compound & case & theory & remark & result \\
\hline
amorphous oxide of Ga and Zn in the atomic ratio 1:1 & O atom (bonded to 1 Ga and 3 Zn; 3.13 Å from the defect) at an O vacancy holding two H (charge +2; as one H on metal and a hydroxyl; the missing O was bonded to 2 Ga and 1 Zn; nearest metals Ga at 1.7 Å, Ga at 1.9 Å, Zn at 2.3 Å, Zn at 2.7 Å and Ga at 3.4 Å) & LAK on r²SCAN geometries & such values missed their lab check; a learned potential made the glass & ¹⁷O C_Q 1.89 MHz \\
a-InGaZnO (In:Ga:Zn = 1:2:1) & O atom (bonded to 2 In and 1 Ga; 3.21 Å from the defect) at an O vacancy with one H 3.9 Å away (charge -1; as H on metal; the missing O was bonded to 2 Ga and 1 Zn; the metals nearest to the vacant site are Ga at 1.3 Å, Ga at 2.1 Å, In at 2.1 Å, Ga at 3.3 Å and Ga at 3.4 Å) & r²SCAN & such values missed their lab check; a learned potential made the glass; metals trap two of the electrons, and in HSE06 such forms are almost never as stable as charge +1 & ¹⁷O C_Q 4.60 MHz; η (EFG) 0.44 \\
amorphous oxide of In and Ga in the atomic ratio 1:5 & O atom (bonded to 1 In and 2 Ga; 2.78 Å from the defect) at an O vacancy (charge 0; the missing O was bonded to 3 Ga; nearest metals Ga at 1.9 Å, Ga at 2.2 Å, Ga at 2.4 Å, Ga at 2.6 Å and Ga at 3.9 Å) & LAK on r²SCAN geometries & such values missed their lab check; a learned potential made the glass & ¹⁷O C_Q 4.36 MHz \\
a-InGaZnO (In:Ga:Zn = 2:3:1) & O atom (bonded to 3 Ga; 2.73 Å from the defect) at an O vacancy (charge 0; the missing O was bonded to 2 Ga and 1 Zn; nearest metals Ga at 1.6 Å, Ga at 1.7 Å, Zn at 2.7 Å, Ga at 3.4 Å and Zn at 3.5 Å) & LAK on r²SCAN geometries & such values missed their lab check; a learned potential made the glass & ¹⁷O C_Q 5.01 MHz \\
amorphous In-Zn oxide (In:Zn = 1:2) & O atom (bonded to 2 In and 2 Zn; 3.14 Å from the defect) at an O vacancy holding one H (charge -1; as H on metal; the missing O was bonded to 1 In and 3 Zn; nearest metals Zn at 1.9 Å, Zn at 2.1 Å, In at 2.3 Å, Zn at 2.4 Å and Zn at 2.8 Å) & HSE06 on r²SCAN geometries & such values missed their lab check; a learned potential made the glass; it may ionize in a larger cell; metals trap two of the electrons, and in HSE06 such forms are almost never as stable as charge +1 & ¹⁷O C_Q 2.64 MHz \\
amorphous In$_{2}$O$_{3}$ (a-In$_{2}$O$_{3}$) & O atom (bonded to 3 In at 2.04 to 2.11 Å) (the lower in coupling of 2 such), quenched sample no. 7, free of defects & r²SCAN & such values missed their lab check; a learned potential made the glass & ¹⁷O C_Q 5.03 MHz; η (EFG) 0.29 \\
a-InGaZnO (In:Ga:Zn = 1:4:1) & O atom (bonded to 2 Ga and 1 Zn; 2.86 Å from the defect) at interstitial H (charge -1; as H on metal; nearest metals Ga at 1.6 Å, Zn at 1.8 Å, Ga at 2.8 Å, Ga at 2.9 Å and In at 3.1 Å) & LAK on r²SCAN geometries & such values missed their lab check; a learned potential made the glass; usually not the lowest form at this charge; includes a lasting rearrangement of the glass & ¹⁷O C_Q 3.98 MHz \\
amorphous oxide of In and Zn in the atomic ratio 5:1 & O atom (bonded to 3 In; 3.44 Å from the defect) at an O vacancy (charge 0; the missing O was bonded to 3 In; nearest metals In at 2.3 Å, In at 2.3 Å, In at 2.4 Å, In at 2.8 Å and In at 3.2 Å) & LAK on r²SCAN geometries & such values missed their lab check; a learned potential made the glass & ¹⁷O C_Q 4.47 MHz \\
amorphous In-Zn oxide (In:Zn = 1:3) & O atom (bonded to 2 In and 2 Zn; 3.76 Å from the defect) at interstitial H (charge +1; as a hydroxyl; nearest metals Zn at 2.3 Å, Zn at 2.4 Å, In at 2.6 Å, In at 2.8 Å and In at 2.9 Å) & r²SCAN & such values missed their lab check; a learned potential made the glass; the sign means little, as η is near 1 & ¹⁷O C_Q 2.55 MHz; η (EFG) 0.98 \\
amorphous In-Ga-Zn oxide (In:Ga:Zn = 3:1:2) & O atom (bonded to 1 In, 1 Ga and 1 Zn; 2.72 Å from the defect) at an O vacancy with one H 3.3 Å away (charge -1; as H on metal; the missing O was bonded to 3 In and 1 Zn; the metals nearest to the vacant site are In at 1.7 Å, In at 2.1 Å, In at 2.5 Å, In at 2.7 Å and Zn at 3.7 Å) & LAK on r²SCAN geometries & such values missed their lab check; a learned potential made the glass; it may ionize in a larger cell; metals trap two of the electrons, and in HSE06 such forms are almost never as stable as charge +1 & ¹⁷O C_Q 5.17 MHz \\
a-InGaZnO (In:Ga:Zn = 5:1:6) & O atom (bonded to 3 In and 1 Ga at 1.83 to 2.65 Å), quenched sample no. 5, free of defects & r²SCAN & such values missed their lab check; a learned potential made the glass & ¹⁷O C_Q 3.50 MHz; η (EFG) 0.85 \\
amorphous In-Ga-Zn oxide (In:Ga:Zn = 3:1:1) & O atom (neighbours Ga at 1.89 Å (which has 4 O), Zn at 2.08 Å (4 O), In at 2.15 Å (5 O), In at 2.18 Å (6 O); 2.64 Å from the defect) at an O vacancy holding one H (charge +1; as H on metal; the missing O was bonded to 2 In and 2 Zn; nearest metals Zn at 1.7 Å, Zn at 1.8 Å, In at 2.5 Å, In at 2.7 Å and Zn at 3.6 Å) & LAK on r²SCAN geometries & such values missed their lab check; a learned potential made the glass & ¹⁷O C_Q 3.20 MHz; η (EFG) 0.62 \\
amorphous In-Ga-Zn oxide (In:Ga:Zn = 3:2:1) & O atom (bonded to 2 In and 1 Ga at 1.82 to 2.17 Å), defect-free, quenched sample 4 & HSE06 on r²SCAN geometries & such values missed their lab check; a learned potential made the glass & ¹⁷O C_Q 3.52 MHz \\
a-InGaZnO (In:Ga:Zn = 2:1:3) & O atom (bonded to 2 Ga and 1 Zn; 3.74 Å from the defect) at an O vacancy (charge +2; the missing O was bonded to 2 In and 2 Zn; nearest metals In at 2.4 Å, In at 2.4 Å, Zn at 2.6 Å, Zn at 3.4 Å and Zn at 3.5 Å) & LAK on r²SCAN geometries & such values missed their lab check; a learned potential made the glass & ¹⁷O C_Q -4.00 MHz \\
amorphous oxide of In and Zn in the atomic ratio 1:5 & O atom (bonded to 2 In and 2 Zn; 2.97 Å from the defect) at an O vacancy (charge +2; the missing O was bonded to 4 Zn; nearest metals Zn at 2.2 Å, Zn at 2.2 Å, Zn at 2.3 Å, Zn at 2.6 Å and In at 2.9 Å) & r²SCAN & such values missed their lab check; a learned potential made the glass & ¹⁷O C_Q 2.06 MHz; η (EFG) 0.70 \\
amorphous Ga-Zn oxide (Ga:Zn = 5:1) & O atom (bonded to 3 Ga; 2.96 Å from the defect) at an O vacancy holding one H (charge +1; as H on metal; the missing O was bonded to 2 Ga and 1 Zn; nearest metals Ga at 1.6 Å, Zn at 2.3 Å, Ga at 2.8 Å, Ga at 2.8 Å and Ga at 3.2 Å) & HSE06 on r²SCAN geometries & such values missed their lab check; a learned potential made the glass & ¹⁷O C_Q 5.57 MHz \\